Computed values

[r2SCAN+U] Ga2CrVO6 [R3, rhombohedral]: quadrupole coupling size (V) = 11.3 MHz, highest NQR line (V) = 2.43 MHz
[DFT-r2SCAN] BaNi2P4 [Fddd]: quadrupole coupling size (Ni) = 7.23 MHz, highest NQR line (Ni) = 3.64 MHz, field gradient Vzz (P) = -7.76 ×10²¹ V/m², field gradient's asymmetry (P) = 0.96
[r2SCAN+rVV10] Ba2CaSe3 [P-3m1, trigonal]: quadrupole coupling size (Ca) = 0.780 MHz, highest NQR line (Ca) = 0.167 MHz
[r2SCAN+rVV10] CsNaB2Br8 [P-3, trigonal]: quadrupole coupling size (Na) = 0.148 MHz, highest NQR line (Na) = 0.074 MHz, field gradient Vzz (B) = -0.125 ×10²¹ V/m², field gradient's asymmetry (B) = 0.00, quadrupole coupling size (B) = 0.123 MHz, highest NQR line (B) = 0.062 MHz
[r2SCAN+U] CuCoP2O7 [P1, triclinic]: quadrupole coupling size (Co) = 88.9 MHz, highest NQR line (Co) = 17.6 MHz
[r2SCAN+rVV10] Na3LiTl4Br8 [R-3m, rhombohedral]: quadrupole coupling size (Li) = 0.011 MHz, highest NQR line (Li) = 0.005 MHz
[DFT-r2SCAN] KBaCuH4 [P21/m]: quadrupole coupling size (Ba) = 30.8 MHz, highest NQR line (Ba) = 16.5 MHz, field gradient Vzz (Cu) = -2.65 ×10²¹ V/m², field gradient's asymmetry (Cu) = 0.42, quadrupole coupling size (Cu) = 14.1 MHz, highest NQR line (Cu) = 7.24 MHz
[r2SCAN+U] β′-lithium nickel phosphate: quadrupole coupling size (Ni) = 15.7 MHz, highest NQR line (Ni) = 7.87 MHz, field gradient Vzz (P) = -1.41 ×10²¹ V/m², field gradient's asymmetry (P) = 0.92
[DFT-r2SCAN] Cu2C3N3H3I2 [Cmc21]: quadrupole coupling size (I) = 298 MHz, highest NQR line (I) = 89.5 MHz
[DFT-r2SCAN] HfNbAg2Ge4 [P4mm, tetragonal]: quadrupole coupling size (Nb) = 16.5 MHz, highest NQR line (Nb) = 2.76 MHz, field gradient Vzz (Ag) = 3.63 ×10²¹ V/m², field gradient's asymmetry (Ag) = 0.00
[r2SCAN+rVV10] Ba2ScUS6 [P21/c, monoclinic]: quadrupole coupling size (Sc) = 1.78 MHz, highest NQR line (Sc) = 0.381 MHz
[DFT-r2SCAN] Rb3NaZn2F9 [P-3m1]: quadrupole coupling size (Zn) = 2.57 MHz, highest NQR line (Zn) = 0.770 MHz
[r2SCAN+rVV10] SrCaCuZn [R3m, rhombohedral]: quadrupole coupling size (Ca) = 0.435 MHz, highest NQR line (Ca) = 0.093 MHz, field gradient Vzz (Cu) = 3.59 ×10²¹ V/m², field gradient's asymmetry (Cu) = 0.00, quadrupole coupling size (Cu) = 19.1 MHz, highest NQR line (Cu) = 9.54 MHz
[r2SCAN+U] CaCuMg30O32 [P4/mmm]: quadrupole coupling size (Cu) = 118 MHz, highest NQR line (Cu) = 59.1 MHz
[DFT-r2SCAN] Li4GdBiO6 [C2]: quadrupole coupling size (Bi) = 32.4 MHz, highest NQR line (Bi) = 5.02 MHz
[DFT-r2SCAN] SrScZn2Ga2 [P-3m1, trigonal]: quadrupole coupling size (Sc) = 4.30 MHz, highest NQR line (Sc) = 0.921 MHz, field gradient Vzz (Zn) = 5.52 ×10²¹ V/m², field gradient's asymmetry (Zn) = 0.00, quadrupole coupling size (Zn) = 16.3 MHz, highest NQR line (Zn) = 4.89 MHz